Calculated properties

Hf₂NiAl₃ (space group R3̄m) by r²SCAN => shear modulus 104 GPa, Young's modulus 251 GPa
Nb₂Cr₂C₃ (space group R3̄m), non-spin-polarized by r²SCAN => shear modulus 73 GPa, Young's modulus 201 GPa
VRh₂ (space group Cmcm) by r²SCAN => shear modulus 108 GPa, Young's modulus 283 GPa
Ti4CrGe3 (space group I4/mcm) by r²SCAN => shear modulus 85 GPa, Young's modulus 211 GPa